Within r2SCAN+rVV10, Y7CoCl12 (R-3) is found to have a mean atomic volume of 27.1 Å3/atom.

Cr5Fe (Cmmm) was studied in r2SCAN, where its mean atomic volume equals 12.5 Å3/atom.